Calculated properties

InF3 (01-12) surface, ligand transfer F* + B(CH3)3 → CH3* + BF(CH3)2, which hands CH3 to a top In atom (originally bonded to 6 F), surface area of 1.17 nm² per cell
functional: r²SCAN+rVV10
r(C-In) at the TS, bond formed: 2.24 Å
r(B-F) at the TS, bond formed: 1.50 Å
B-C separation at the saddle point (bond broken in the reaction): 1.97 Å
F-In distance at the transition state, a bond that the reaction breaks, shorter of two: 2.15 Å
F-In interatomic distance at the saddle point, longer of two bonds the reaction breaks: 4.02 Å
ν_imag of the transition state (lower bound): 304 cm^-1